DFT results

Q: What does r2SCAN give for Sc4RhPd2 (space group R-3m) (remark: metallic, and in good metals electrons carry most of the heat)?
A: The B/G is 2.36, the longitudinal acoustic velocity is 5.11 km/s, the transverse elastic wave velocity v_t is 2.66 km/s, the mean sound speed is 2.98 km/s, the Debye characteristic temperature is 330 K and the minimum phonon thermal conductivity is 0.80 W/(m K).